DFT-r2SCAN run on Ti5BiSb4 in P-3m1 finished: ΔE_f = -0.50 eV per atom
r²SCAN+U+rVV10 run on NaMnO2 in Pnma finished: ΔE_f = -1.97 eV per atom
DFT-r2SCAN run on LaCrGe3 in P63/mmc finished: ΔE_f = -0.50 eV per atom
r²SCAN+U run on CoPO4·H2O in P-1 finished: ΔE_f = -1.67 eV per atom
DFT-HSE06 run on CsAuICl2 in I4/mmm finished: ΔE_f = -1.00 eV per atom
DFT-r2SCAN run on NaLi2AlH6 in P21 finished: ΔE_f = -0.30 eV per atom
HSEsol run on KSnP in P63mc finished: ΔE_f = -0.39 eV per atom
DFT-r2SCAN run on Pd2AuZn in P4/mmm finished: ΔE_f = -0.40 eV per atom